Relaxed structures from a DFT study of these cases:
- N on O's site with added F near the interface of amorphous HfO2 on amorphous In2O3
- N on O's site near the interface of amorphous HfO2 on amorphous In2O3

They can include metastable forms and reference structures, such as a clean host or a free molecule. Learned potentials proposed many of the starting structures, and made any amorphous part.

A periodic cell (FHf40In52NO157), relaxed in HSE06:
251
Lattice="11 0 0 0 11 0 0 0 26.2338" pbc="T T T"
O 7.777 3.739 0.036
O 10.873 9.483 0.021
Hf 7.732 8.134 0.221
O 0.026 4.5 0.336
Hf 5.69 5.414 0.344
O 9.53 7.126 0.276
O 5.836 9.481 0.285
In 1.841 5.616 0.456
O 3.96 6.378 0.501
O 1.038 0.794 0.629
In 9.825 0.232 0.665
O 7.708 0.905 0.795
O 2.675 3.621 1.02
O 2.779 9.613 1.182
In 4.332 8.242 1.303
In 5.697 0.349 1.425
In 0.689 2.869 1.473
O 3.732 1.237 1.629
O 6.539 7.142 1.611
O 8.696 9.365 1.643
In 10.759 8.257 1.881
O 9.857 1.929 2.002
O 1.477 7.044 2.046
In 7.898 2.873 2.051
O 5.552 4.636 2.17
In 2.098 0.117 2.506
O 6.054 2.037 2.646
In 4.163 3.074 2.662
O 0.815 4.542 2.898
O 0.303 9.995 3.083
O 8.163 4.716 3.185
O 4.336 7.496 3.346
In 7.596 9.282 3.348
O 5.7 10.197 3.256
O 1.226 1.833 3.383
In 6.268 6.136 3.489
In 10.123 5.352 3.673
In 2.411 6.409 3.726
O 9.992 7.43 3.713
In 10.152 1.437 4.091
O 8.16 2.054 4.091
O 3.366 4.534 4.093
O 7.197 7.683 4.497
In 6.32 0.978 4.584
O 4.214 2.076 4.608
In 1.513 3.52 4.631
O 2.717 10.508 4.564
In 4.342 9.059 4.839
O 8.071 10.528 4.891
O 10.321 3.4 4.994
In 0.86 9.531 5.05
In 7.961 3.831 5.213
O 2.341 7.945 5.232
O 6.189 5.201 5.425
O 1.051 5.55 5.423
In 8.947 7.541 5.635
In 4.663 3.781 5.746
O 9.107 5.521 5.718
O 10.689 0.369 5.784
In 3.224 0.891 6.149
O 6.551 2.58 6.118
O 5.153 10.83 6.056
O 1.76 2.507 6.442
O 10.559 8.734 6.477
O 4.919 8.106 6.603
In 9.008 10.329 6.735
In 10.632 4.603 6.842
In 2.249 6.593 6.856
O 3.856 5.281 7.019
O 7.986 8.372 7.334
O 4.162 2.484 7.437
In 5.635 6.304 7.39
In 0.318 1.435 7.607
O 1.893 10.839 7.637
In 6.003 1.575 7.837
O 9.813 2.923 7.813
O 7.477 0.093 7.928
In 5.929 9.509 7.854
O 1.294 4.964 8.102
In 2.801 3.629 8.501
O 9.654 5.725 8.458
O 1.68 7.61 8.519
In 0.497 9.267 8.618
O 10.111 10.843 8.564
O 6.944 5.177 8.664
O 4.744 0.09 8.794
In 8.149 7.078 9.049
O 6 7.719 9.033
O 1.513 2.068 9.352
In 9.061 3.92 9.49
In 2.767 0.235 9.607
In 0.474 6.238 9.608
O 6.547 2.245 9.71
O 4.019 4.719 9.759
O 10.108 7.997 9.8
In 8.543 0.195 9.97
In 5.951 4.149 10.29
O 6.837 10.063 10.329
O 1.443 9.847 10.45
O 9.434 1.982 10.619
O 10.748 4.598 10.65
In 5.547 0.66 10.843
F 4.081 9.577 10.775
In 0.454 2.644 11.135
In 5.872 8.3 11.061
O 3.644 1.247 11.213
O 7.91 4.306 11.23
O 7.749 7.215 11.207
O 1.543 6.59 11.498
In 3.473 5.369 11.71
In 9.597 8.239 11.772
In 2.375 8.523 11.76
O 2.105 3.8 11.86
O 9.069 10.258 11.943
O 4.272 7.272 11.951
O 6.939 1.088 12.304
In 8.351 2.603 12.442
N 5.274 4.35 12.373
O 0.928 1.365 12.796
In 0.393 5.234 12.803
In 7.804 5.684 12.811
In 2.988 2.213 12.968
O 10.253 3.517 12.966
O 5.98 8.982 13.042
O 4.897 3.119 13.086
O 9.645 6.638 13.146
O 0.149 8.873 13.136
In 7.373 10.399 13.428
In 10.499 10.857 13.382
O 3.129 9.014 13.603
O 9.213 1.46 14.039
O 3.891 5.792 14.094
O 7.417 3.754 14.15
Hf 4.676 7.779 14.214
O 6.506 6.33 14.258
O 1.506 3.881 14.358
O 3.66 1.005 14.547
Hf 5.392 4.402 14.625
O 0.808 6.354 14.585
Hf 0.101 2.544 14.681
O 8.851 9.354 14.781
In 2.285 10.42 14.832
Hf 10.545 7.869 14.917
O 0.497 0.454 15.184
O 6.931 0.456 15.202
Hf 2.422 5.475 15.508
Hf 7.948 2.329 15.626
O 9.712 3.657 15.695
O 5.9 8.407 15.661
O 1.081 8.824 15.701
O 3.6 3.844 15.895
O 9.181 6.588 16.069
O 3.324 7.259 16.071
Hf 4.898 0.678 16.211
O 5.938 2.692 16.191
Hf 7.108 7.027 16.309
O 3.677 9.994 16.359
O 5.792 5.443 16.474
O 0.902 2.399 16.632
Hf 8.195 10.243 16.604
O 9.144 1.035 16.657
Hf 9.365 4.847 17.249
O 10.114 9.744 17.237
Hf 2.401 8.586 17.266
O 1.778 5.11 17.384
Hf 0.063 0.73 17.5
O 8.017 3.364 17.478
O 6.278 10.82 17.478
Hf 2.564 3.127 17.621
O 7.692 8.501 17.596
O 3.677 1.312 17.662
Hf 6.204 4.133 17.883
O 1.508 10.378 17.987
O 7.613 5.779 18.14
O 0.733 7.505 18.107
O 4.372 3.65 18.489
O 10.583 4.538 18.753
O 8.422 10.408 18.949
O 1.453 1.669 18.988
Hf 10.198 8.696 18.974
O 10.041 1.595 19.105
Hf 6.544 9.731 19.118
O 3.2 8.967 19.169
Hf 2.884 0.173 19.33
Hf 1.225 5.856 19.319
O 5.839 7.894 19.404
O 2.076 3.904 19.607
O 3.207 6.156 19.681
O 4.906 10.783 19.809
O 9.054 7.318 19.865
O 6.169 4.556 19.983
Hf 0.203 2.981 20.125
Hf 7.168 6.457 20.158
O 10.582 10.04 20.371
Hf 8.876 0.67 20.491
Hf 4.063 3.878 20.453
Hf 4.031 7.667 20.516
O 7.18 1.891 20.616
O 0.483 7.559 20.591
O 3.683 1.834 20.654
O 7.059 10.355 21.128
O 0.273 5 21.153
O 2.058 10.768 21.248
Hf 5.484 0.949 21.33
O 8.422 5.212 21.288
O 9.557 2.559 21.381
O 5.503 6.623 21.476
Hf 9.887 6.621 21.83
Hf 0.901 9.163 21.799
Hf 7.432 3.572 21.851
O 1.086 2.534 21.985
O 3.139 4.75 22.015
O 7.808 7.639 22.002
O 5.324 3.014 22.055
O 2.807 8.109 22.052
O 9.249 0.186 22.426
O 10.034 8.583 22.663
O 4.396 0.17 22.785
Hf 2.452 1.128 22.833
Hf 8.003 9.607 22.923
Hf 1.278 4.508 22.987
O 0.685 6.545 23.158
Hf 10.197 1.837 23.313
O 6.466 4.809 23.253
Hf 6.456 6.838 23.347
O 8.114 2.74 23.522
Hf 4.424 4.411 23.61
O 6.092 8.848 23.593
O 0.78 0.632 23.752
O 3.003 2.834 23.849
O 6.948 0.182 23.905
O 10.69 3.728 23.948
O 9.275 6.3 23.897
O 4.527 6.451 23.897
O 1.194 9.07 23.865
Hf 2.636 7.334 24.011
O 2.463 5.246 24.512
Hf 5.054 10.341 24.558
Hf 10.484 7.894 24.682
O 8.584 8.969 24.802
O 3.099 0.409 24.872
O 3.554 8.906 24.972
O 9.414 1.271 25.129
Hf 7.423 1.754 25.155
In 9.4 4.79 25.355
O 6.875 6.598 25.386
O 4.954 3.891 25.51
O 1.292 7.375 25.617
Hf 1.808 10.054 25.64
O 5.435 1.173 25.65
In 3.525 2.227 25.889

A periodic cell (FHf40In52NO157, charge -1, net moment 1 μB), relaxed in HSE06:
251
Lattice="11 0 0 0 11 0 0 0 26.2338" pbc="T T T"
O 10.89 9.453 0.091
Hf 5.381 5.558 0.246
Hf 7.728 8.126 0.25
O 5.839 9.461 0.215
O 0.038 4.462 0.254
O 9.51 7.163 0.32
In 9.82 0.196 0.611
O 1.052 0.801 0.573
O 3.742 6.542 0.624
O 7.724 0.8 0.721
In 1.68 5.686 0.829
O 2.734 3.647 1.021
O 2.748 9.641 1.173
In 5.714 0.33 1.374
In 0.738 2.855 1.382
In 4.365 8.358 1.537
O 3.766 1.255 1.618
O 6.418 7.257 1.692
O 8.603 9.318 1.746
O 9.874 1.907 1.879
In 7.928 2.82 1.995
O 5.528 4.619 2.01
In 10.654 8.412 2.052
O 1.31 7.194 2.296
In 2.084 0.135 2.492
O 6.09 1.99 2.618
In 4.177 3.098 2.699
O 0.903 4.593 2.74
O 8.39 4.734 2.734
O 5.493 9.981 3.034
O 0.199 10.19 3.249
O 1.295 1.918 3.289
In 6.711 5.818 3.264
In 7.366 9.099 3.379
O 4.082 7.6 3.481
In 10.179 5.315 3.642
O 9.761 7.403 3.683
In 10.217 1.415 3.9
In 2.309 6.572 3.995
O 8.193 2.088 4.09
O 3.382 4.606 4.242
O 7.054 7.444 4.542
O 2.66 10.678 4.54
In 6.309 1.069 4.603
In 1.52 3.582 4.597
O 4.331 2.145 4.659
O 10.377 3.389 4.815
In 4.147 9.195 4.798
O 7.777 10.467 4.855
O 6.4 4.904 5.181
O 0.889 5.596 5.254
In 0.869 9.847 5.367
O 2.203 8.091 5.53
In 8.319 3.51 5.647
O 9.068 5.481 5.645
O 10.445 0.61 5.75
In 9.112 7.532 5.659
In 4.725 3.866 5.83
O 5.083 10.788 5.942
In 3.242 0.95 6.273
O 6.687 2.392 6.302
O 1.779 2.574 6.42
In 6.207 6.638 6.41
O 10.277 9.023 6.49
O 4.665 8.12 6.588
In 8.816 10.574 6.652
In 10.738 4.975 6.895
O 7.637 8.057 7.055
O 4.507 5.546 7.247
In 2.849 7.055 7.334
O 1.598 10.829 7.281
In 0.227 1.652 7.508
O 4.19 2.624 7.457
O 9.621 3.281 7.573
In 5.624 9.53 7.808
In 5.93 1.541 8.019
O 1.623 5.134 8.001
O 7.264 10.845 8.03
O 9.981 6.477 8.162
O 9.922 0.271 8.423
O 4.381 0.129 8.481
O 7.282 5.415 8.553
O 1.459 7.931 8.566
In 0.276 9.591 8.649
In 2.827 3.587 8.69
In 8.213 7.363 8.983
O 5.991 7.923 9.101
O 1.437 2.167 9.323
In 5.405 5.773 9.381
In 8.517 3.847 9.457
In 0.588 6.223 9.508
F 3.367 6.52 9.497
O 6.922 2.373 9.567
O 9.481 8.98 9.686
In 2.983 0.124 10.016
In 8.433 0.116 10.02
O 4.368 4.028 10.072
O 10.338 4.635 10.275
O 1.131 10.258 10.548
O 9.365 1.997 10.725
O 3.692 9.286 10.748
O 6.633 10.421 10.85
In 0.327 2.861 11.005
O 7.834 7.439 11.132
In 5.633 8.609 11.117
In 5.566 2.576 11.182
O 3.734 1.528 11.316
O 0.55 7.223 11.333
O 7.457 4.351 11.416
O 1.765 4.642 11.426
N 5.126 6.51 11.419
In 9.641 8.371 11.722
In 1.996 8.692 11.726
In 3.663 5.138 11.961
O 8.929 10.343 12.15
In 8.454 2.858 12.519
O 0.973 1.571 12.626
O 6.768 1.651 12.55
In 0.203 5.514 12.633
In 7.576 6.036 12.616
O 10.366 3.691 12.93
O 4.654 3.541 12.984
In 6.959 10.678 13.008
In 10.578 0.057 13.118
In 3.011 2.16 13.175
O 9.505 6.761 13.225
O 0.092 9.025 13.258
O 5.817 8.967 13.261
O 3.024 8.64 13.544
O 9.34 1.585 13.989
O 3.951 5.811 14.079
O 1.803 3.669 14.179
O 7.378 3.728 14.32
O 6.443 6.291 14.294
O 3.716 0.768 14.499
O 0.819 6.202 14.512
Hf 0.198 2.549 14.635
Hf 4.717 7.788 14.565
In 2.249 10.16 14.741
Hf 5.467 4.306 14.812
O 0.609 0.429 14.979
Hf 10.493 7.748 14.953
O 7.038 0.304 15.121
O 8.647 8.643 15.28
Hf 2.433 5.38 15.466
Hf 7.999 2.198 15.584
O 9.803 3.547 15.717
O 1.075 8.666 15.77
O 3.704 3.811 15.922
O 5.946 8.203 16.042
O 3.769 9.703 16.126
Hf 4.941 0.51 16.163
O 5.951 2.54 16.177
O 3.332 7.074 16.173
O 9.459 6.361 16.256
Hf 7.401 7.006 16.403
O 9.261 0.889 16.526
O 5.981 5.341 16.534
O 1.023 2.3 16.563
Hf 8.227 10.133 16.64
Hf 9.449 4.639 17.327
O 1.786 4.961 17.339
Hf 2.428 8.481 17.319
O 10.184 9.724 17.342
O 6.226 10.55 17.383
Hf 0.15 0.628 17.458
O 8.053 3.163 17.492
O 3.745 1.133 17.607
Hf 2.641 3.022 17.634
Hf 6.304 4.008 17.947
O 7.956 8.364 17.858
O 1.668 10.327 17.9
O 7.728 5.624 18.223
O 0.802 7.407 18.164
O 4.473 3.445 18.521
O 10.686 4.371 18.804
O 8.275 10.596 18.81
Hf 10.181 8.485 18.94
O 1.57 1.585 18.955
O 10.166 1.465 19.061
Hf 6.546 9.638 19.13
O 3.294 8.922 19.192
Hf 2.979 0.066 19.38
Hf 1.294 5.742 19.357
O 5.889 7.778 19.479
O 2.192 3.804 19.605
O 3.229 6.159 19.626
O 9.125 7.111 19.949
O 5.002 10.721 19.896
Hf 0.308 2.847 20.128
O 6.209 4.439 20.051
Hf 7.206 6.357 20.231
O 10.487 9.852 20.325
Hf 8.942 0.565 20.429
Hf 4.152 3.619 20.5
O 0.531 7.433 20.635
Hf 4.066 7.574 20.587
O 7.225 1.758 20.651
O 3.71 1.656 20.79
O 7.172 10.164 21.086
O 0.37 4.881 21.16
O 1.988 10.645 21.208
O 9.639 2.419 21.323
O 8.474 5.082 21.339
Hf 5.658 0.724 21.559
O 5.515 6.555 21.595
Hf 0.892 9.041 21.831
Hf 7.47 3.447 21.852
Hf 9.935 6.484 21.872
O 1.144 2.404 21.98
O 3.24 4.633 21.956
O 7.841 7.531 22.02
O 5.404 2.822 22.142
O 2.802 7.963 22.123
O 9.309 0.063 22.384
O 10.04 8.461 22.694
O 4.278 10.871 22.737
Hf 2.519 1.013 22.818
Hf 8.057 9.496 22.891
Hf 1.352 4.39 22.997
O 6.509 4.709 23.25
O 0.646 6.392 23.226
Hf 10.258 1.699 23.259
Hf 6.568 6.724 23.441
O 6.787 0.244 23.522
O 8.24 2.67 23.487
Hf 4.461 4.34 23.606
O 6.174 8.755 23.644
O 0.842 0.487 23.752
O 3.034 2.751 23.822
O 10.757 3.585 23.917
O 9.186 6.221 23.938
O 1.165 8.93 23.919
Hf 2.631 7.226 24.124
O 4.652 6.349 24.16
O 2.562 5.161 24.419
Hf 5.043 10.23 24.556
Hf 10.467 7.792 24.766
O 8.585 8.964 24.825
O 3.147 0.388 24.888
O 9.398 1.04 25.001
O 3.522 8.876 24.956
Hf 7.458 1.679 25.086
In 9.413 4.614 25.267
O 4.959 3.858 25.516
O 6.896 6.515 25.504
O 5.49 1.096 25.571
Hf 1.802 10.059 25.611
O 1.251 7.219 25.674
In 3.561 2.211 25.898
O 7.909 3.451 26.127

A periodic cell (FHf40In52NO157, charge -2), relaxed in HSE06:
251
Lattice="11 0 0 0 11 0 0 0 26.2338" pbc="T T T"
O 10.882 9.442 0.088
O 0.04 4.449 0.236
O 5.836 9.442 0.207
Hf 5.388 5.55 0.262
O 9.506 7.149 0.318
Hf 7.721 8.106 0.251
In 9.816 0.185 0.612
O 1.045 0.79 0.567
O 3.741 6.526 0.628
O 7.722 0.778 0.713
In 1.677 5.675 0.827
O 2.73 3.631 1.02
O 2.744 9.629 1.166
In 5.717 0.309 1.375
In 0.729 2.844 1.373
In 4.364 8.348 1.54
O 3.765 1.239 1.618
O 6.404 7.215 1.671
O 8.589 9.299 1.747
O 9.861 1.902 1.874
In 7.917 2.828 1.997
O 5.536 4.598 2.02
In 10.651 8.404 2.052
O 1.305 7.182 2.293
In 2.079 0.124 2.489
O 6.09 1.968 2.612
In 4.175 3.084 2.697
O 0.881 4.582 2.722
O 8.383 4.748 2.714
O 5.496 9.946 3.017
O 0.201 10.179 3.235
O 1.287 1.911 3.276
In 6.702 5.815 3.284
In 7.379 9.096 3.404
O 4.082 7.593 3.479
In 10.169 5.316 3.638
O 9.75 7.406 3.681
In 10.204 1.427 3.899
In 2.31 6.577 3.997
O 8.185 2.117 4.086
O 3.371 4.605 4.215
O 2.668 10.68 4.532
In 6.314 1.083 4.614
In 1.512 3.581 4.577
O 7.044 7.439 4.554
O 4.339 2.158 4.659
O 10.373 3.394 4.809
In 4.153 9.189 4.801
O 7.79 10.492 4.847
O 6.407 4.892 5.194
O 0.882 5.599 5.234
In 0.874 9.86 5.366
O 2.209 8.099 5.523
O 9.072 5.484 5.636
O 10.45 0.618 5.737
In 8.313 3.518 5.665
In 9.128 7.531 5.67
In 4.7 3.888 5.827
O 5.085 10.793 5.93
In 3.249 0.956 6.282
O 6.701 2.378 6.313
O 1.779 2.574 6.39
In 6.227 6.613 6.472
O 10.281 9.039 6.476
O 4.683 8.127 6.587
In 8.819 10.586 6.659
In 10.75 4.979 6.89
O 7.65 8.085 7.041
O 4.477 5.549 7.211
In 2.87 7.07 7.334
O 1.601 10.845 7.269
In 0.241 1.671 7.502
O 4.185 2.638 7.456
O 9.622 3.299 7.568
In 5.62 9.547 7.814
In 5.925 1.557 8.033
O 1.622 5.139 7.996
O 7.261 10.854 8.031
O 9.991 6.498 8.131
O 9.923 0.311 8.404
O 4.365 0.147 8.471
O 7.26 5.443 8.494
O 1.459 7.956 8.543
In 2.868 3.64 8.719
In 0.287 9.628 8.656
In 8.237 7.404 8.96
O 5.994 7.957 9.095
O 1.478 2.191 9.322
In 8.521 3.862 9.455
In 5.448 5.846 9.478
In 0.593 6.251 9.491
F 3.384 6.537 9.454
O 6.959 2.348 9.566
O 9.495 9.044 9.671
In 8.423 0.119 10.028
In 2.978 0.19 10.03
O 4.406 4.069 10.071
O 10.373 4.633 10.247
O 1.119 10.32 10.541
O 9.403 1.98 10.747
O 3.643 9.339 10.762
O 6.628 10.348 10.859
In 0.354 2.876 11.008
O 7.982 7.364 11.041
In 5.527 8.576 11.141
In 5.61 2.661 11.199
O 3.774 1.579 11.318
O 0.547 7.249 11.308
O 7.474 4.301 11.379
O 1.816 4.693 11.475
N 5.339 6.474 11.528
In 9.647 8.372 11.722
In 1.952 8.746 11.751
In 3.724 5.274 11.972
O 8.924 10.337 12.162
O 6.794 1.645 12.521
In 8.475 2.877 12.528
In 7.267 6.094 12.484
O 1.001 1.586 12.634
In 0.174 5.548 12.616
O 10.396 3.698 12.923
O 4.67 3.599 13.007
In 6.944 10.672 12.988
In 10.578 0.086 13.09
In 3.042 2.213 13.172
O 9.508 6.806 13.24
O 0.146 9.073 13.227
O 5.8 8.978 13.315
O 3.019 8.652 13.551
O 9.348 1.597 13.992
O 3.99 5.863 14.143
O 1.82 3.671 14.209
O 7.353 3.696 14.329
O 6.535 6.296 14.426
O 3.702 0.795 14.509
O 0.828 6.194 14.512
Hf 0.209 2.561 14.633
Hf 4.688 7.867 14.656
In 2.226 10.175 14.733
Hf 5.479 4.341 14.835
Hf 10.46 7.723 14.922
O 0.593 0.444 14.989
O 7.026 0.307 15.118
O 8.651 8.656 15.275
Hf 2.436 5.382 15.469
Hf 7.995 2.191 15.585
O 9.804 3.552 15.713
O 1.057 8.662 15.754
O 3.709 3.814 15.941
Hf 4.949 0.52 16.146
O 5.966 8.226 16.126
O 3.794 9.659 16.057
O 5.952 2.527 16.213
O 3.318 7.07 16.231
O 9.468 6.37 16.277
Hf 7.381 6.963 16.375
O 9.252 0.88 16.525
O 1.018 2.312 16.573
O 5.946 5.33 16.601
Hf 8.221 10.12 16.63
Hf 9.456 4.636 17.327
O 1.779 4.959 17.346
Hf 2.374 8.474 17.309
O 10.188 9.735 17.339
Hf 0.145 0.63 17.44
O 6.223 10.559 17.389
O 8.068 3.154 17.494
O 3.745 1.115 17.6
Hf 2.643 3.024 17.63
O 7.998 8.357 17.875
O 1.686 10.349 17.855
Hf 6.309 3.972 17.965
O 7.735 5.6 18.233
O 0.773 7.406 18.171
O 4.473 3.413 18.54
O 10.684 4.36 18.813
O 8.271 10.595 18.809
Hf 10.125 8.477 18.911
O 1.571 1.578 18.959
O 10.167 1.453 19.061
Hf 6.548 9.625 19.116
O 3.263 8.916 19.187
Hf 2.977 0.058 19.365
Hf 1.285 5.736 19.362
O 5.888 7.765 19.471
O 2.189 3.798 19.611
O 3.219 6.151 19.635
O 4.994 10.693 19.899
O 9.124 7.08 19.96
Hf 0.309 2.833 20.126
O 6.205 4.419 20.066
Hf 7.203 6.341 20.224
O 10.467 9.825 20.314
Hf 8.943 0.55 20.426
Hf 4.145 3.601 20.509
O 0.531 7.405 20.648
Hf 4.06 7.574 20.574
O 7.22 1.743 20.653
O 3.708 1.636 20.793
O 7.169 10.148 21.082
O 0.364 4.863 21.169
O 1.974 10.635 21.203
O 9.638 2.402 21.324
O 8.464 5.066 21.348
Hf 5.655 0.703 21.555
O 5.506 6.547 21.587
Hf 0.881 9.024 21.816
Hf 7.458 3.433 21.854
Hf 9.933 6.464 21.871
O 1.143 2.389 21.982
O 3.234 4.617 21.966
O 7.833 7.518 22.021
O 2.801 7.956 22.117
O 5.396 2.801 22.152
O 9.308 0.044 22.383
O 10.035 8.443 22.692
O 4.273 10.854 22.736
Hf 2.514 0.995 22.814
Hf 8.053 9.478 22.886
Hf 1.349 4.373 23.002
O 6.496 4.697 23.25
O 0.648 6.376 23.232
Hf 10.255 1.683 23.256
Hf 6.549 6.714 23.43
O 6.783 0.229 23.521
O 8.235 2.657 23.488
Hf 4.453 4.325 23.617
O 6.165 8.744 23.637
O 0.839 0.475 23.756
O 3.028 2.734 23.827
O 10.75 3.567 23.914
O 9.191 6.204 23.938
O 1.158 8.918 23.911
O 4.636 6.34 24.148
Hf 2.623 7.212 24.114
O 2.555 5.146 24.429
Hf 5.036 10.215 24.556
Hf 10.462 7.776 24.763
O 8.577 8.945 24.823
O 3.143 0.371 24.888
O 3.515 8.861 24.95
O 9.395 1.027 24.999
Hf 7.454 1.66 25.085
In 9.405 4.597 25.262
O 4.957 3.849 25.526
O 6.889 6.501 25.49
O 5.485 1.081 25.572
Hf 1.796 10.042 25.605
O 1.25 7.215 25.674
In 3.558 2.195 25.901
O 7.902 3.436 26.125

A periodic cell (Hf40In52NO157, charge +7), relaxed in HSE06:
250
Lattice="11 0 0 0 11 0 0 0 26.2338" pbc="T T T"
O 10.882 9.508 0.007
Hf 5.338 5.525 0.103
O 10.905 4.515 0.325
O 9.523 7.234 0.324
Hf 7.759 8.223 0.274
O 5.797 9.524 0.324
In 9.775 0.237 0.647
O 1 0.889 0.571
O 3.728 6.522 0.609
O 7.697 0.964 0.71
In 1.633 5.685 0.772
O 2.693 3.696 0.977
O 2.68 9.771 1.121
In 0.691 2.894 1.34
In 4.201 8.416 1.282
In 5.783 0.424 1.425
O 3.864 1.35 1.622
O 8.695 9.538 1.666
In 7.929 2.956 1.775
O 5.613 4.736 1.919
O 6.742 7.515 1.915
In 10.674 8.441 1.932
O 9.809 1.992 1.978
O 1.355 7.25 2.216
In 2.141 0.231 2.46
In 4.236 3.228 2.597
O 6.25 2.184 2.707
O 0.859 4.695 2.772
O 0.267 10.199 3.125
O 1.339 2.007 3.24
O 8.251 4.53 3.181
In 6.604 5.965 3.29
O 4.211 7.823 3.308
In 7.459 9.083 3.312
O 5.806 10.385 3.354
In 10.15 5.444 3.609
O 9.702 7.453 3.573
In 2.494 6.637 3.781
In 10.369 1.46 3.913
O 3.445 4.718 4.045
O 4.252 2.232 4.544
In 1.592 3.692 4.503
O 2.735 10.657 4.505
In 6.237 1.155 4.56
O 6.917 7.539 4.67
O 8.405 1.488 4.766
O 10.36 3.51 4.833
In 4.312 9.279 4.808
In 0.871 9.626 5.066
O 8.356 9.696 5.083
In 8.187 3.694 5.241
O 6.275 5.086 5.191
O 2.357 8.099 5.354
O 1.159 5.659 5.453
In 8.955 7.756 5.577
O 10.981 0.525 5.661
O 9.118 5.647 5.707
In 4.667 3.906 5.753
In 3.246 1.051 6.043
O 5.205 0.03 6.098
O 6.558 2.71 6.068
O 1.887 2.694 6.306
In 9.045 0.093 6.36
In 5.901 6.739 6.4
O 10.605 8.747 6.557
O 4.765 8.42 6.709
In 10.732 4.789 6.771
In 2.356 6.725 6.954
O 4.139 5.542 7.069
In 0.499 1.668 7.498
O 4.238 2.558 7.475
O 7.386 7.869 7.457
O 2.047 0.005 7.562
O 9.889 3.065 7.635
In 6 9.734 7.745
O 7.57 0.242 7.838
In 6.138 1.788 7.864
O 1.5 4.957 8.115
O 10.249 0.121 8.228
In 0.563 9.419 8.416
O 9.784 5.768 8.499
In 3.097 3.814 8.589
O 1.471 7.563 8.622
In 8.742 7.437 8.867
O 4.916 0.243 8.964
O 6.961 3.24 9.069
O 1.687 2.257 9.332
In 8.894 3.827 9.347
In 2.854 0.482 9.463
In 0.635 5.893 9.74
O 4.189 8.559 9.665
In 8.799 10.899 9.726
O 9.828 8.949 9.788
O 6.943 9.732 9.817
O 1.538 10.084 10.247
O 4.253 4.289 10.257
N 4.258 7.567 10.34
O 5.304 6.881 10.434
O 10.432 4.331 10.555
O 9.557 1.601 10.716
In 5.916 3.328 10.9
O 8.252 6.912 10.88
In 0.499 2.655 11.02
O 3.275 7.183 11.03
In 5.48 10.976 10.995
In 6.851 8.263 11.214
O 3.72 1.023 11.33
O 6.689 1.495 11.533
O 7.7 4.167 11.535
O 1.724 4.604 11.478
O 0.593 7.065 11.48
In 9.781 8.104 11.835
In 1.775 8.818 11.774
In 3.58 5.138 12.049
In 8.423 2.327 12.332
O 8.477 9.791 12.253
O 5.587 9.346 12.372
O 1.066 1.712 12.778
In 0.393 5.411 12.943
In 3.132 2.046 13.035
O 4.644 3.536 12.967
O 10.037 3.824 13.19
O 0.17 9.083 13.175
In 8.317 5.128 13.277
O 3.013 9.032 13.387
O 9.596 6.761 13.464
In 10.043 10.638 13.745
In 7.048 9.691 13.837
O 3.817 6.059 13.924
O 9.29 1.472 14
O 7.272 3.162 14.155
O 1.617 3.923 14.185
O 6.746 5.67 14.437
O 3.731 0.855 14.583
Hf 0.168 2.581 14.598
Hf 4.158 7.989 14.681
Hf 5.491 4.037 14.847
O 0.795 6.305 14.827
In 2.205 10.393 14.803
O 6.109 8.12 14.895
O 8.879 9.2 14.881
O 0.482 0.462 15.114
O 6.975 0.208 15.198
Hf 10.473 7.785 15.312
Hf 2.446 5.328 15.545
Hf 8.011 2.077 15.725
O 1.201 8.786 15.724
O 9.675 3.451 15.782
O 3.65 3.702 15.819
O 3.859 9.627 16.05
O 5.942 2.476 16.235
O 9.101 6.336 16.171
Hf 4.944 0.543 16.285
Hf 7.073 6.714 16.287
O 3.347 7.076 16.267
O 1.021 2.389 16.521
O 9.289 0.709 16.615
O 5.691 5.229 16.603
Hf 8.223 9.992 16.761
O 9.921 8.849 17.081
Hf 9.334 4.641 17.369
O 1.861 4.939 17.383
O 7.111 8.374 17.351
Hf 2.327 8.478 17.433
Hf 0.209 0.797 17.463
O 3.613 1.028 17.616
O 8 3.122 17.569
O 6.346 10.842 17.565
Hf 2.624 3.014 17.69
O 1.403 10.257 17.99
Hf 6.253 3.965 18.059
O 0.814 7.338 18.114
O 7.591 5.605 18.182
O 4.449 3.314 18.54
O 10.659 4.392 18.752
O 8.523 10.076 18.849
O 1.526 1.618 18.934
O 10.102 1.472 19.032
Hf 10.243 8.516 19.083
O 3.228 8.963 19.21
Hf 6.491 9.616 19.166
Hf 1.295 5.723 19.387
Hf 2.927 0.057 19.48
O 5.822 7.801 19.527
O 2.172 3.8 19.626
O 3.207 6.207 19.607
O 8.993 7.226 19.83
O 4.953 10.676 19.938
O 6.126 4.455 20.078
Hf 0.241 2.873 20.158
Hf 7.126 6.381 20.296
Hf 8.945 0.51 20.445
O 10.565 9.945 20.412
Hf 4.117 3.585 20.526
O 7.218 1.741 20.586
O 0.463 7.454 20.6
Hf 4.035 7.577 20.644
O 3.662 1.628 20.808
O 7.196 10.192 21.038
O 0.335 4.881 21.138
O 9.602 2.398 21.313
O 8.47 5.087 21.253
O 1.991 10.645 21.257
Hf 5.658 0.724 21.573
O 5.481 6.589 21.653
Hf 7.479 3.439 21.811
O 3.227 4.666 21.924
Hf 9.886 6.501 21.884
Hf 0.887 9.051 21.876
O 1.105 2.401 21.971
O 7.821 7.529 22.002
O 5.398 2.812 22.123
O 2.752 7.941 22.151
O 9.275 0.089 22.39
O 10.015 8.481 22.681
O 4.27 10.87 22.744
Hf 2.518 1.041 22.83
Hf 8.041 9.508 22.904
Hf 1.34 4.408 22.99
O 6.518 4.729 23.208
O 0.54 6.381 23.223
Hf 10.25 1.704 23.277
O 6.771 0.273 23.48
O 8.25 2.711 23.461
Hf 6.624 6.73 23.507
Hf 4.459 4.361 23.552
O 6.184 8.769 23.683
O 0.838 0.489 23.785
O 3.002 2.801 23.784
O 10.768 3.59 23.929
O 9.056 6.267 23.91
O 1.171 8.936 23.926
O 4.696 6.325 24.234
Hf 2.638 7.26 24.165
O 2.559 5.202 24.386
Hf 5.033 10.269 24.56
Hf 10.453 7.844 24.757
O 8.594 9.021 24.808
O 3.151 0.44 24.862
O 9.366 1.083 25.018
Hf 7.424 1.715 25.022
O 3.526 8.892 25.035
In 9.407 4.643 25.174
O 4.957 3.806 25.447
O 5.495 1.09 25.561
O 6.867 6.602 25.603
O 1.219 7.205 25.648
Hf 1.731 10.173 25.554
In 3.546 2.236 25.869
O 7.843 3.575 26.028
